First-principles data

DFT (LDA) predicts that the neutral point defect O_i in Ga5AlAs5Sb in Pm (relative to the pure elements, supercell of 24 atoms) (remark: doubtful: it includes the strain energy of another functional's geometry) has a formation energy E_f of -2.3 eV.